First-principles data

At the r2SCAN+rVV10 level, an M-phase (P21/c) HfO2 (001) film with 6 layers of metal ions and vacuum on both sides (2×1 cell, bare, doped with 1 N for O and 1 F for O per 53 Å² cell, dopants in the second cation layer) (remark: not checked against measurements) shows a shortest d(N–F) of 3.74 Å and an average change in the vectors between bonded atoms far from any dopant of 0.01 Å.